DFT results

| Compound | System | Functional | Remark | Length of the new Ge-Ge bond in the product [Å] |
|---|---|---|---|---|
| Si$_{0.5}$Ge$_{0.5}$(100)-(2×1):H (1 H per dimer atom) | reaction Ge-H* + Ge2H6 → Ge-GeH2(GeH3)* + H2, 1.22 nm² periodic slab model | r²SCAN+rVV10 | one random arrangement of the alloy | 2.42 |